Within r²SCAN, Ni$_7$Ge$_4$ (nickel germanide) (Imm2) is found to have a shear modulus of 60 GPa and a Young's modulus of 163 GPa.

The (11$\bar{2}$0) face of Ta$_3$N (tantalum nitride) (P6$_3$22) was studied in r²SCAN, where its work function equals 4.78 eV.

Within r²SCAN+U, mcconnellite (copper(I) chromite) is found to have a free path beyond which half of the heat is carried at 300 K by the Boltzmann equation in r2SCAN+U of 108.3 nm and a share of the heat-carrying phonons' scattering that is by four-phonon collisions at 300 K by the Boltzmann equation in r2SCAN+U of 17.4 %.

Within r²SCAN, Ruddlesden-Popper dicalcium manganate (I4$_1$/acd) is found to have a density of 4.12 g/cm³, an energy above competing phases of -14 meV/atom and a cohesive energy of 5.50 eV/atom. In experiments on Ca2MnO4 (K2NiF4 type, I4/mmm), the density is 4.067 g/cm³ (powder, 298 K, from measured lattice constants, X-ray density).